Simulation summary

According to DFT (LDA), Hf3SSe5 (space group #157) (remark: doubtful: the gap is so narrow that the bands may be inverted) has a CBM effective mass of 0.39 m_e.
According to DFT (PBEsol), CsRb2RhO4 (space group #119) (-3% [001] uniaxial strain, lateral dimensions fixed) has a net magnetization of 0.2 μB/atom.
According to DFT (r2SCAN), Zr2FeIn (space group #123) (remark: doubtful: it relaxed to a cell whose proportions differ from the given one's by over 8%) has a net magnetization of 0.2 μB/atom.
At the DFT (PBEsol) level, Sb6TeSe3 (space group Pm) shows a cell volume per atom of 28 Å³ per atom.
At the PBEsol+DMFT level, TiPtGa (space group #194) shows a maximum long-time d-shell magnetic moment in the paramagnetic phase of 0.228 μB, a largest instantaneous d-shell magnetic moment of 1.610 μB and a quasiparticle mass renormalisation of 1.217.
At the PET-OMat-S (machine-learned potential) level, U2OsC2 (space group I4/mmm) (+1.2% biaxial strain in the (001) plane) shows an energy difference ΔE with respect to the unstrained lattice of 4.613 meV atom⁻¹ and a mean in-plane stress (negative in compression) of 4.091 GPa.
According to SevenNet-l3i5 (machine-learned potential), YTi2As3 (space group #139) (remark: without LO-TO splitting) has an ω_max(Γ) of 249 cm^-1.
At the DFT (r2SCAN) level, BaSiO3 (space group #19) shows a CBM effective mass of 0.44 m_e.
According to DFT (PBEsol), SrB2PtO6 (space group #148) (ε_biax = -3.6% in the (0001) plane, all other strains zero) has a direction-averaged hole mass mh (harmonic mean) of 1.929 m_e and a mean in-plane stress (negative in compression) of -14.64 GPa.
At the PBEsol+DMFT level, CrCu5 (space group #65) (lattice fixed to that of CrPt5) shows a calculated VBM–CBM gap of 0.0 eV.
At the MS0 level, La2InSi2 (space group C2/m) shows a mean density of states in a window of roughly ±0.2 eV centred on EF of 0.377 states/eV per atom.
According to PET-OMAD-S (machine-learned potential), BaSrPt2Si2 (space group #187) has a formation energy of -0.9 eV/atom.